DFT results

Ru(0001) (clean surface), reaction Hf(NMe2)4 → Hf(NMe2)3* + NMe2* (Hf(NMe2)4 = tetrakis(dimethylamido)hafnium) at a full inhibitor layer of trimethoxy(propyl)silane (bound by Si(nPr)(OMe)3 → SiC6H15O3* + ½ H2; 1.9 per nm²), 1.57 nm² supercell, gas pressure 10 Pa | transition-state theory on optB88-vdW//r2SCAN+rVV10 (remark: not checked against measurements; from a constrained structure, not a true saddle; with estimated vibrations) | common logarithm of the forward reaction rate coefficient (per second, from the adsorbed state) at 250 °C: -16.8
OH-terminated amorphous SiO$_{2}$ (4.1 OH nm⁻²), reaction O-H* + HfCp2Me2 → O-Hf(C5H5)2Me* + CH4 (HfCp2Me2 = bis(cyclopentadienyl)dimethylhafnium) at a full inhibitor layer of acetic acid (bound by AcOH + OH* → C2H3O2* + H2O; 3.4 per nm²), 1.45 nm² supercell, gas pressure 10 Pa | transition-state theory on rev-vdW-DF2//r2SCAN+rVV10 (remark: not checked against measurements; one patch of a glass that a learned potential made; the slab has a lower form; with estimated vibrations) | common logarithm of the forward reaction rate coefficient (per second, from the adsorbed state) at 250 °C: -2.7
β-phase Si$_{3}$N$_{4}$(0001) covered by 6.0 OH and 6.0 NH per nm², reaction N-H* + HfI4 → N-HfI3* + HI, 1.50 nm² supercell, gas pressure 10 Pa | transition-state theory on ωB97M-V//r2SCAN+rVV10 (remark: r2SCAN+rVV10 missed its lab check on sticking probabilities; includes a surface proton's move; other bonds change too; the saddle may be that of another motion; the slab has a lower form; with estimated vibrations) | common logarithm of the forward reaction rate coefficient (per second, from the adsorbed state) at 250 °C: -10.4
Si(100)-(2×1):H with one H per dimer atom, reaction Si-H* + RuCpEt(CO)2 → Si-Ru(C5H5)(CO)2* + C2H6 (RuCpEt(CO)2 = dicarbonyl(cyclopentadienyl)(ethyl)ruthenium), 1.18 nm² supercell, gas pressure 10 Pa | transition-state theory on optB88-vdW//r2SCAN+rVV10 (remark: r2SCAN+rVV10 missed its lab check on sticking probabilities; a lower path may exist; with estimated vibrations) | common logarithm of the forward reaction rate coefficient (per second, from the adsorbed state) at 250 °C: -5.7
native cobalt oxide, modelled as wurtzite CoO(0001) with 5.7 bridging OH/nm², reaction [C4H9S]* + Hf(NMe2)4 → NMe2* + [C4H9S]Hf(NMe2)3 (Hf(NMe2)4 = tetrakis(dimethylamido)hafnium) at a full inhibitor layer of butanethiol (bound by BuSH + OH* → C4H9S* + H2O; 5.7 per nm²), less one molecule per cell,, 1.40 nm² supercell, gas pressure 10 Pa | transition-state theory on HSE06-D3(BJ)//r2SCAN+rVV10 (remark: not checked against measurements; from a constrained structure, not a true saddle; with estimated vibrations) | common logarithm of the forward reaction rate coefficient (per second, from the adsorbed state) at 250 °C: -40.3
amorphous TiO2 with 4.1 OH per nm², reaction butanal → butanal* (bound by its C and its O), 1.46 nm² cell, gas at 10 Pa | transition-state theory on HSE06-D3(BJ)//r2SCAN+rVV10 (remark: r2SCAN+rVV10 missed its lab check on sticking probabilities; one patch of a glass that a learned potential made; with estimated vibrations) | common logarithm of the forward reaction rate coefficient (per second, from the adsorbed state) at 250 °C: 6.7
OH-terminated amorphous Al$_{2}$O$_{3}$ (7.2 OH nm⁻²), reaction CF3COOH → O2CCF3* + H*, 1.11 nm² supercell, gas pressure 10 Pa | transition-state theory on optB88-vdW//r2SCAN+rVV10 (remark: r2SCAN+rVV10 missed its lab check on sticking probabilities; one patch of a glass that a learned potential made; other bonds change too; the slab has a lower form; with estimated vibrations) | common logarithm of the forward reaction rate coefficient (per second, from the adsorbed state) at 250 °C: 11.0
OH-terminated a-MoO$_{3}$ (4.1 OH/nm²) as a model for molybdenum native oxide, reaction Hf(NO3)4 → Hf(NO3)3* + NO3*, 1.46 nm² supercell, gas pressure 10 Pa | transition-state theory on HSE06-D3(BJ)//r2SCAN+rVV10 (remark: r2SCAN+rVV10 missed its lab check on sticking probabilities; a higher saddle may lie on the way; an unconfirmed saddle; an upper limit; one patch of a glass that a learned potential made; with estimated vibrations) | common logarithm of the forward reaction rate coefficient (per second, from the adsorbed state) at 250 °C: 3.7
m-ZrO$_{2}$(-111) hydroxylated with 4.5 bridging OH nm⁻², reaction [C2H3O2]* + Zr(NMe2)4 → NMe2* + [C2H3O2]Zr(NMe2)3* (Zr(NMe2)4 = tetrakis(dimethylamido)zirconium) at a full inhibitor layer of acetic acid (bound by AcOH + OH* → C2H3O2* + H2O; 4.5 per nm²), less one molecule per cell,, 1.33 nm² supercell, gas pressure 10 Pa | transition-state theory on optB88-vdW//r2SCAN+rVV10 (remark: not checked against measurements; from a constrained structure, not a true saddle; the constraint may raise the top; with estimated vibrations) | common logarithm of the forward reaction rate coefficient (per second, from the adsorbed state) at 250 °C: 0.8
bare TiN(100), reaction MoO2Cl2 → MoO2Cl2* (between the inhibitors) at a full inhibitor layer of butylamine (bound by BuNH2 → C4H10N* + ½ H2; 5.6 per nm²), 1.78 nm² cell, gas at 10 Pa | transition-state theory on rev-vdW-DF2//r2SCAN+rVV10 (remark: not checked against measurements; from a constrained structure, not a true saddle; the top may be a constrained point on the way into the layer; with estimated vibrations) | common logarithm of the forward reaction rate coefficient (per second, from the adsorbed state) at 400 °C: 6.5
W(110) (clean surface), reaction [C5H4N]* + Hf(NEtMe)4 → NEtMe* + [C5H4N]Hf(NEtMe)3* (Hf(NEtMe)4 = tetrakis(ethylmethylamido)hafnium) at a full inhibitor layer of pyridine (bound by pyridine → C5H4N* + ½ H2; 4.7 per nm²), 1.48 nm² supercell, gas pressure 10 Pa | transition-state theory on rev-vdW-DF2//r2SCAN+rVV10 (remark: not checked against measurements; a structure isn't fully relaxed; from a constrained structure, not a true saddle; with estimated vibrations) | common logarithm of the forward reaction rate coefficient (per second, from the adsorbed state) at 250 °C: -51.8
Cu(111) (clean surface), reaction MoCp2H2 → MoH2(C5H5)* + C5H5* (MoCp2H2 = bis(cyclopentadienyl)dihydridomolybdenum), 0.88 nm² supercell, gas pressure 10 Pa | transition-state theory on rev-vdW-DF2//r2SCAN+rVV10 (remark: this method missed its lab check on sticking probabilities; a higher saddle may lie on the way; the saddle covers only part of the step; with estimated vibrations) | common logarithm of the forward reaction rate coefficient (per second, from the adsorbed state) at 250 °C: 3.2